Simulation summary

Crystal  Case  Method  Remark  Initial-state Ga 1s core-level binding energy shift relative to the Ga average in the defect-free film [eV]  ΔEB(Ga 1s, initial state) with respect to the same site in the defect-free cell [eV]
In-Ga-O in the amorphous phase (In:Ga at. ratio 1:5)  Ga atom (bonded to 4 O; 2.36 Å from the defect) at an O vacancy holding two H (charge 0; as two H on metals; the missing O was bonded to 1 In and 2 Ga; nearest metals Ga at 1.6 Å, Ga at 2.1 Å, In at 2.4 Å, Ga at 3.2 Å and Ga at 3.6 Å)  r²SCAN  not checked against measurements; a learned potential made the glass; with the core hole its sign may differ  -0.58  0.15
Ga-Zn-O in the amorphous phase (Ga:Zn at. ratio 5:1)  Ga atom (bonded to 4 O; 2.99 Å from the defect) at interstitial H (charge +1; as a hydroxyl; nearest metals Ga at 2.4 Å, Zn at 2.5 Å, Ga at 3.0 Å, Ga at 3.1 Å and Ga at 3.2 Å)  r²SCAN  not checked against measurements; a learned potential made the glass; without the cell's charged background, about 0.2 eV higher per unit of positive charge; with the core hole its sign may differ  0.41  0.16